Computed values

When Au3Cd (Pm-3m) is calculated with r2SCAN+rVV10+SOC (remark: doubtful), the mean Fermi velocity is 10.97 10⁵ m/s.
We ran HISS on Y2NiMg (P4/mmm) (on the lattice of Y2NiZn) (remark: doubtful) and found that its mean Fermi velocity is 5.814 10⁵ m/s.
When SrMgAu2 (P4/mmm, no. 123) is calculated with MS-B86bl (remark: doubtful), the mean Fermi velocity is 7.074 10⁵ m/s.
When VAgAl2 (P4/mmm, no. 123) is calculated with HSE06 (remark: doubtful), the mean Fermi velocity is 4.685 10⁵ m/s.
We ran LDA on MgPtPd2 (P4/mmm, no. 123) (remark: doubtful) and found that its mean Fermi velocity is 3.616 10⁵ m/s.
We ran LDA on SnTe (P4_2/mmc, no. 131) (remark: doubtful) and found that its mean Fermi velocity is 5.860 10⁵ m/s.
When ordered Mg0.5Cd0.5 (P4/mmm, no. 123) (using the PdCd cell parameters) is calculated with TM (remark: doubtful), the mean Fermi velocity is 11.95 10⁵ m/s.
When Ca2AgSn (P4/mmm, no. 123) is calculated with r2SCAN (remark: doubtful), the mean Fermi velocity is 7.399 10⁵ m/s.
When Ti3Sn (Pm-3m, no. 221) (+1% [111] uniaxial strain, lateral dimensions fixed) is calculated with rSCAN (remark: doubtful), the mean Fermi velocity is 1.868 10⁵ m/s.
When Ga2Si (C2/m) is calculated with LDA (remark: doubtful), the mean Fermi velocity is 12.31 10⁵ m/s.
We ran SOGGA on ZrGa2 (P6/mmm, no. 191) (sheared by +4.5% between the [0001] and [11-20] axes) (remark: doubtful) and found that its mean Fermi velocity is 4.839 10⁵ m/s.
When SrLa (P-3m1, no. 164) (using the CaLa cell parameters) is calculated with r2SCAN (remark: doubtful), the mean Fermi velocity is 2.189 10⁵ m/s.
We ran r2SCAN on Hf2TiRh (P4/mmm, no. 123) (using the Hf2ZrRh cell parameters) (remark: doubtful) and found that its mean Fermi velocity is 2.589 10⁵ m/s.
When La2YGa (P4/mmm, no. 123) is calculated with WC, the mean Fermi velocity is 2.899 10⁵ m/s.
We ran rev-vdW-DF2 on InAs (P4/nmm, no. 129) and found that its mean Fermi velocity is 4.816 10⁵ m/s.
We ran HSEsol on AuB (P4/nmm, no. 129) (using the IrB cell parameters) (remark: doubtful) and found that its mean Fermi velocity is 7.737 10⁵ m/s.